- Si vacancy near the interface of nitridated SiO<sub>2</sub> with the polar faces of 4H-SiC, 3.2 Å into the 4H-SiC from interface 1, the Si face, (0001), of 4H-SiC against nitrided SiO2, at a site bonded to 4 C: HSE (remark: one site in one model; this method missed its lab check) isotropic C-13 HFC of the atom with the most spin, q = -2 60.0 MHz